DFT results

[transition-state theory on ωB97M(2)//PBE0-D3(BJ)] gas-phase reaction Bi(OEt)3 → Bi(OH)(OEt)2 + C2H4 (remark: not checked against measurements): log10(k∞/s⁻¹) at 200 °C = -14.5, log10(k∞/s⁻¹) at 300 °C = -9.5, log10(k∞/s⁻¹) at 400 °C = -6.1
[transition-state theory on PBE0-D3(BJ)] gas-phase reaction Ag(NMe2) → AgH + MeN=CH2 (remark: not checked against measurements): log10(k∞/s⁻¹) at 200 °C = -2.9, log10(k∞/s⁻¹) at 300 °C = 0.0, log10(k∞/s⁻¹) at 400 °C = 2.0
[transition-state theory on ωB97M(2)//PBE0-D3(BJ)] gas-phase reaction P(NHMe)3 → PH(NHMe)2 + HN=CH2 (remark: not checked against measurements): log10(k∞/s⁻¹) at 200 °C = -18.3, log10(k∞/s⁻¹) at 300 °C = -12.8, log10(k∞/s⁻¹) at 400 °C = -8.9
[transition-state theory on CCSD(T)//PBE0-D3(BJ)] gas-phase reaction GaMe2(OEt) → GaHMe2 + MeCHO (remark: not checked against measurements; the saddle lies below the separated products): log10(k∞/s⁻¹) at 200 °C = -2.1, log10(k∞/s⁻¹) at 300 °C = 0.6, log10(k∞/s⁻¹) at 400 °C = 2.5
[transition-state theory on ωB97M(2)//PBE0-D3(BJ)] gas-phase reaction Mo(NEtMe)5 → Mo(NHMe)(NEtMe)4 + C2H4 (remark: not checked against measurements): log10(k∞/s⁻¹) at 200 °C = -17.0, log10(k∞/s⁻¹) at 300 °C = -11.8, log10(k∞/s⁻¹) at 400 °C = -8.1
[transition-state theory on ωB97M(2)//PBE0-D3(BJ)] the gas-phase reaction Al(nPr)Cl2 → AlHCl2 + propene (remark: not checked against measurements): log10(k∞/s⁻¹) at 200 °C = -3.3, log10(k∞/s⁻¹) at 300 °C = -0.5, log10(k∞/s⁻¹) at 400 °C = 1.5
[transition-state theory on ωB97M(2)//PBE0-D3(BJ)] gas-phase reaction Cd(OMe)2 → CdH(OMe) + HCHO (remark: not checked against measurements): log10(k∞/s⁻¹) at 200 °C = -3.9, log10(k∞/s⁻¹) at 300 °C = -0.9, log10(k∞/s⁻¹) at 400 °C = 1.2
[transition-state theory on CCSD(T)//PBE0-D3(BJ)] the gas-phase reaction Li(NMe2) → LiH + MeN=CH2 (remark: not checked against measurements; the saddle lies below the separated products): log10(k∞/s⁻¹) at 200 °C = 1.4, log10(k∞/s⁻¹) at 300 °C = 4.2, log10(k∞/s⁻¹) at 400 °C = 6.1
[transition-state theory on ωB97M-V] the gas-phase reaction CrO2Et2 → CrO2HEt + C2H4 (remark: not checked against measurements): log10(k∞/s⁻¹) at 200 °C = -1.8, log10(k∞/s⁻¹) at 300 °C = 0.8, log10(k∞/s⁻¹) at 400 °C = 2.7
[transition-state theory on ωB97M(2)//PBE0-D3(BJ)] gas-phase reaction Ge(NiPr2)4 → Ge(NHiPr)(NiPr2)3 + propene (remark: not checked against measurements): log10(k∞/s⁻¹) at 200 °C = -16.6, log10(k∞/s⁻¹) at 300 °C = -11.4, log10(k∞/s⁻¹) at 400 °C = -7.8
[transition-state theory on CCSD(T)//PBE0-D3(BJ)] gas-phase reaction ZnH(OtBu) → Zn + tBuOH (remark: not checked against measurements): log10(k∞/s⁻¹) at 200 °C = -14.5, log10(k∞/s⁻¹) at 300 °C = -9.5, log10(k∞/s⁻¹) at 400 °C = -6.0
[transition-state theory on ωB97M-V//PBE0-D3(BJ)] gas-phase reaction Zr(NMe2)3(OiPr) → Zr(NMe2)3(OH) + propene (remark: not checked against measurements): log10(k∞/s⁻¹) at 200 °C = -16.9, log10(k∞/s⁻¹) at 300 °C = -11.6, log10(k∞/s⁻¹) at 400 °C = -7.8
[transition-state theory on CCSD(T)//PBE0-D3(BJ)] gas-phase reaction Li(OiPr) → Li(OH) + propene (remark: not checked against measurements): log10(k∞/s⁻¹) at 200 °C = -13.8, log10(k∞/s⁻¹) at 300 °C = -9.1, log10(k∞/s⁻¹) at 400 °C = -5.7
[transition-state theory on ωB97M(2)//PBE0-D3(BJ)] gas-phase reaction Sc(nPr)3 → ScH(nPr)2 + propene (remark: not checked against measurements; the saddle lies below the separated products): log10(k∞/s⁻¹) at 200 °C = 4.6, log10(k∞/s⁻¹) at 300 °C = 6.1, log10(k∞/s⁻¹) at 400 °C = 7.2
[transition-state theory on CCSD(T)//PBE0-D3(BJ)] gas-phase reaction Si(OMe)3(O2CH) → SiH(OMe)3 + CO2 (remark: not checked against measurements): log10(k∞/s⁻¹) at 200 °C = -13.8, log10(k∞/s⁻¹) at 300 °C = -9.2, log10(k∞/s⁻¹) at 400 °C = -5.9
[transition-state theory on PBE0-D3(BJ)] the gas-phase reaction InMe2(NMe2) → InHMe2 + MeN=CH2 (remark: not checked against measurements): log10(k∞/s⁻¹) at 200 °C = -2.3, log10(k∞/s⁻¹) at 300 °C = 0.5, log10(k∞/s⁻¹) at 400 °C = 2.5